Computed values

YZrN2 in P4/mmm, tetragonal
functional: rMS-RPBEl
calculated band gap: 0.00 eV

COSe in R3m, rhombohedral, +4.5% biaxial strain in the (10-10) plane
functional: DD-r²SCANH
calculated band gap: 7.63 eV

CaInBr3 in R3m, rhombohedral
functional: QSGW
calculated band gap: 6.33 eV

La2NiCdO6 in R-3, rhombohedral
functional: r²SCAN
calculated band gap: 1.50 eV